First-principles data

We ran Boltzmann equation in PET-OMat, on a structure that the potential relaxed and DFT didn't on Cu5O2(AsO4)2 [P-1] (temperature: 300) (remark: without scattering by spins) and found that its lattice thermal conductivity along b at 300 K by the Boltzmann equation in a learned potential is 2.60 W/(m K) and its lattice thermal conductivity along c at 300 K by the Boltzmann equation in a learned potential is 2.40 W/(m K).